r²SCAN+SOC run on Fe2Te in P-3m1, #164 finished: magnetic moment per atom = 1.75 Bohr magnetons per atom
PBEsol run on Co8Cu in I4/mmm, #139, (001) facet, 7.0 Å thick finished: magnetic moment per atom = 1.52 Bohr magnetons per atom